Calculated properties

Compound & Space group & Case & Functional & Remark & Result \\
\hline
adsorbate-free (111) surface of CoSi$_2$ with Si/Co/Si as its top three atomic layers & - & C atom (bonded to N and 2 C; one of 2 alike) of intact adsorbed benzotriazole, adsorbate coverage of 0.91 per nm² & r²SCAN on r²SCAN+rVV10 geometries & - & Bader atomic charge q(C) in the electronic ground state 0.45 e; Bader charge of C with the core hole (hole charge included) -0.81 e; gain in QTAIM electron population of the adsorbate due to the core hole (exaggerates the charge transfer) 0.83; spread of the C 1s initial-state shifts across like atoms (highest minus lowest) 0.27 eV \\
monoclinic zirconium oxide & - & H–La defect pair (H$_{\mathrm{i}}$–La$_{\mathrm{Zr}}$), charge -1, spin 1/2, about C1 symmetry, nucleus: Zr with 7 O at 2.04 to 2.26 Å, 3.34 Å from the atom with the most spin & PBEsol on HSE06 geometries & hardly checked against measurements for such a metal; this charge is never the stable one; much of the isotropic part may be the PAW potential's error; the isotropic part is numerically unsure by about 3 MHz; the orbital term is left out, and may be large; the isotropic part lacks core polarization & ⁹¹Zr Fermi contact term A$_{iso}$ 4.95 MHz \\
reaction [Ta(C$_2$O$_4$)(OH)$_4$]⁻ + C$_2$H$_2$O$_4$ ⇌ [Ta(C$_2$O$_4$)$_2$(OH)$_2$(H$_2$O)]⁻ + H$_2$O in aqueous solution & - & ligand, in any protonation state: oxalate & r²SCAN-D4/SMD//B3LYP-D4 with no outer waters & not checked against measurements, and ωB97M-V/SMD's mean absolute error on binding constants is 9.3 log units & decadic logarithm of K$_{eq}$ at 25 °C 6.0 \\
AlN with dual cation substitution by Li (12.5%) and Ta (12.5%) in the layered-hexagonal (h-BN-type) phase, layers held planar & - & stress-free, Al$_{36}$Li$_6$Ta$_6$N$_{48}$ SQS supercell, one configuration & r²SCAN+rVV10 & not checked against measurements & ΔE relative to wurtzite 42.6 meV per formula unit \\
gas-phase activation of HI by Rh(Me-amd)(CO)$_2$ to give the oxidative addition product RhH(Me-amd)I(CO)$_2$ & - & Me-amd: N,N'-dimethylacetamidinate & ωB97X-D3(BJ) & the path may end in a higher isomer of the product & product I-H distance for the bond that was broken 4.28 Å; MBO of the broken I–H bond in the product 0.07; d(Rh–I) of the new bond in the product 2.73 Å; Mayer bond order of the new Rh-I bond in the product 0.86; d(Rh–H) of the new bond in the product 1.55 Å; Mayer bond order of the new Rh-H bond in the product 0.85 \\
amorphous In-Ga-Zn oxide (In:Ga:Zn = 2:1:2) & - & Ga atom (bonded to 4 O; 3.82 Å from the defect) at an O vacancy (charge 0; the missing O was bonded to 1 In, 1 Ga and 1 Zn; nearest metals Ga at 1.6 Å, In at 1.6 Å, Zn at 2.0 Å, In at 3.3 Å and Zn at 3.4 Å) & r2SCAN meta-GGA & not checked against measurements; a learned potential made the glass; with the core hole its sign may differ & Ga 1s binding energy shift without final-state effects, relative to the Ga average in the defect-free film 0.01 eV; Ga 1s binding energy shift in the initial-state approximation, relative to the same atom without the defect 0.07 eV \\
wurtzite cadmium(II) selenide & P6$_3$mc & Ag in an interstitial position, each chemical potential set to the energy per atom of the pure element & rev-vdW-DF2 with HSE06 band edges & a lower state may be missing; not checked against measurements & E$_{form}$ (E$_F$ at midgap) 0.61 eV; thermodynamically stable charge state at E$_F$ = E$_{VBM}$ + E$_g$/2 1 e \\
hydroxylated α-Al$_2$O$_3$(0001) (15.3 bridging OH/nm²) & - & band of the antisymmetric N-C stretch of CH3 bonded to N (mixed with the bend of OH bonded to two Al; rock of CH3 bonded to N; one mode per cell) at the reacting site before the step O-H* + O-SiMe2(NMe2)* → (O)2SiMe2* + HNMe2 (earlier: SiMe2(NMe2)2 binds at O-H and loses NMe2 as HNMe2), cell area 1.4 nm² & DFT (PBEsol) & such values missed their lab check in r2SCAN+rVV10 & harmonic normal-mode frequency 1199 cm-1 \\
gold (Au) & Fm-3m & isolated 1.19 nm thick (111) slab, 5 atomic layers thick, top surface covered by an ordered nitrogen overlayer at 6.8 atoms nm⁻² & r2SCAN meta-GGA & the adsorbed layer is unstable against desorbing as molecules & perpendicular offset Δz of N above the highest-lying atom of the film 0.86 Å; closest contact distance from adsorbed nitrogen to any gold atom 2.01 Å \\
tantalum(III) nitride (TaN) & P-6m2 & Cd$_{\mathrm{i}}$ diffusion & r2SCAN meta-GGA & not checked against measurements; a lower, disordered structure isn't counted & E$_m$ in the (001) plane 2.27 eV; upper bound on the migration barrier for three-dimensional diffusion 3.78 eV; solution energy at the highest saddle point, relative to bulk Cd 17.91 eV \\
ZrO$_2$ model cluster ZrF$_3$-OZr(OH)$_3$ at the second transition state of its zirconium–oxygen bond scission by HF in aqueous medium & - & 3 further explicit waters, etchant at 1 mol/L, a path on which the metal first binds the new group; at this point: 2 H transfers & B3LYP-D4/C-PCM & - & Zr-O bond distance (bond to the leaving group) 1.957 Å; imag. freq. (abs. value) 534 cm-1 \\
low-cristobalite SiO$_2$(101) with 4.9 NH$_2$ per square nanometre & - & etch step (*O)3Si(NH2) + HF(g) → (*O)2SiF(NH2) + *OH (HF breaking the Si-O back bond), 1.63 nm² surface cell & HSE06-D3(BJ)//r²SCAN+rVV10 with a CCSD(T) cluster correction & not checked against measurements; the surface is metastable, as it has a lower form & adsorption energy of the pre-reaction complex (negative if exothermic) -0.63 eV; ΔE$_{rxn}$ from isolated reactants to product 0.29 eV \\
amorphous ternary oxide containing indium and zinc in a mole ratio of 5 to 1 & - & In atom (bonded to 6 O; 2.57 Å from the defect) at an O vacancy (charge +2; the missing O was bonded to 4 In; nearest metals In at 2.4 Å, In at 2.4 Å, In at 2.5 Å, In at 2.6 Å and Zn at 3.7 Å) & LAK on r²SCAN geometries & such values missed their lab check, which had only other elements; a learned potential made the glass & ¹¹⁵In nuclear quadrupole coupling constant (C_Q) -157 MHz \\
gas-phase dissociative ionization e⁻ + BMe2(OSiMe3) → BMe(OSiMe3) + CH3⁺ + 2 e⁻ & - & - & CCSD(T)//ωB97X-D3(BJ) & not checked against measurements & thermochemical onset at 0 K 14.11 eV \\
cubic boron monophosphide & - & Ni in an interstitial position, 1 × 10²⁰ cm⁻³ defects in the +1 charge state, 1 unpaired electron each, excluding scattering by free carriers & r²SCAN + T-matrix and Boltzmann transport & this method missed its lab check on dopants that give free carriers; leaves out scattering by the defect's spin or reorientation; sensitive to a small gap between the defect's levels & κ$_{lat}$ at 300 K with defect-induced IFC changes alone (defect mass set to zero) 190 W m-1 K-1 \\
CH$_2$CHCHCH$_2$(ads) → CH$_2$CHCHCH(ads) + H(ads) on Al-terminated Ni$_2$Al$_3$(10-11) & - & - & optB88-vdW//rev-vdW-DF2 & not checked against measurements & surface reaction energy ΔE, each adsorbate in its own cell 0.40 eV \\